DFT results

DFT-r2SCAN predicts that Th segregated at the Σ7 (321)[-111] symmetric tilt grain boundary in fcc Ir (substituting for Ir 2.5 Å from the boundary plane, one solute atom per 0.83 nm²) (remark: this method missed its lab check) has a ΔE_seg (bulk Ir substitutional reference, negative = exothermic segregation) of -1.08 eV.